Computed values

Calculations on AuBa3(1 1 0) surface (space group Cmcm) (8.4 Å thick layer) with DFT (PBEsol) yield a workfunction of 2.39 eV. With HSE06+D3(BJ), we obtain for substitutional palladium on the platinum site in 1T-PtS2 (with 16.7% palladium) (remark: doubtful: it relaxed to a cell whose proportions differ from the given one's by over 8%) a calculated maximum bandgap in the neighbourhood of the Fermi energy of 0.341 eV and a calculated highest occupied to lowest unoccupied eigenvalue gap of 0.341 eV. Measurements on undoped PtS2 (P-3m1) find a band gap of 0.95 eV. With PBE0, we obtain for a neutral antimony-on-arsenic antisite (site 3 of 3) in ordered InAs0.875Sb0.125 (space group P-4m2) (32-atom host supercell) a calculated maximum bandgap in the neighbourhood of the Fermi energy of 0.672 eV and a calculated highest occupied to lowest unoccupied eigenvalue gap of 0.672 eV. Calculations on Sn6SiGe7 (space group R3m) with r2SCAN meta-GGA yield an a-axis length of 4.275 angstrom and a lattice constant c of 73.68 angstrom. Calculations on Cd2MgSSe2(11-20) surface (space group P3m1) (3.9 Å thick layer) with HSE06 hybrid DFT yield an ionisation energy of 6.46 eV. Calculations on Co substituting for Pt (site 3 of 4) in TiPt4Pd3Si8 (space group Pm) (1 in 8) with HSE06 hybrid DFT yield a substitutional energy of 1.20 eV. Calculations on Sc3AsSeS (space group Imm2) with HSE06 hybrid DFT yield a calculated band-gap energy of 0.00 eV. With r2SCAN meta-GGA, we obtain for a neutral silver-on-molybdenum antisite in AlAgMo3Nb3 (space group R3) (32-atom cell, chemical potentials of the pure elements) a formation energy E_f of 0.53 eV.